Simulation summary

r2SCAN predicts that a (11$\bar{2}$0) slab of Ti$_{4}$InGeC$_{2}$ (space group P$\bar{6}$m2, No. 187) (film thickness 7.7 Å) has a γ$_{surf}$ of 2.3 J m⁻².
LDA gives the (100) surface of Nb2Si (space group I4/mcm) (12.3 Å film) (remark: doubtful: it includes the strain energy of another functional's geometry) a γ$_{surf}$ of 3.2 J m⁻².
r2SCAN+SOC predicts that a (10$\bar{1}$0) slab of Ca$_{3}$Au$_{2}$AgIn$_{3}$ (space group P$\bar{6}$2m, No. 189) (film thickness 13.7 Å) (remark: doubtful: it includes the strain energy of another functional's geometry) has a γ$_{surf}$ of 1.0 J m⁻².
PBEsol predicts that the (0001) surface of CrAl3 (space group P63/mmc) (9.1 Å film) has a γ$_{surf}$ of 1.2 J m⁻².
HSEsol predicts that a (100) slab of MgMnSi (space group P4/nmm, No. 129) (film thickness 9.5 Å) (remark: doubtful: it includes the strain energy of another functional's geometry) has a γ$_{surf}$ of 1.3 J m⁻².
HISS+SOC predicts that a (001) slab of Ga$_{3}$P$_{2}$As (space group C2/m, No. 12) (film thickness 10.0 Å) (remark: doubtful: it includes the strain energy of another functional's geometry) has a γ$_{surf}$ of 1.3 J m⁻².
PET-OMat-S (machine-learned potential) gives a (010) slab of InAlPAs (space group Pmm2, No. 25) (film thickness 10.2 Å) a γ$_{surf}$ of 0.6 J m⁻².
vdW-DF-cx predicts that a (110) slab of Pd$_{3}$CuZn (space group Cmcm, No. 63) (film thickness 7.9 Å) (remark: doubtful: it includes the strain energy of another functional's geometry) has a γ$_{surf}$ of 2.0 J m⁻².
r2SCAN+SOC gives a (110) slab of PdZn$_{8}$ (space group I4/mmm, No. 139) (film thickness 11.5 Å) (remark: doubtful: it includes the strain energy of another functional's geometry) a γ$_{surf}$ of 1.2 J m⁻².
LDA gives a (11$\bar{2}$0) slab of NiCuSn$_{2}$ (space group P$\bar{3}$m1, No. 164) (film thickness 8.0 Å) (remark: doubtful: it includes the strain energy of another functional's geometry) a γ$_{surf}$ of 1.4 J m⁻².
AM05 predicts that a (100) slab of Zr$_{2}$AuC (space group Cmcm, No. 63) (film thickness 4.9 Å) (remark: doubtful: it includes the strain energy of another functional's geometry) has a γ$_{surf}$ of 2.5 J m⁻².
PBEsol+SOC gives a (311) slab of RhCo$_{3}$ (space group Pm$\bar{3}$m, No. 221) (film thickness 4.3 Å) a γ$_{surf}$ of 2.7 J m⁻².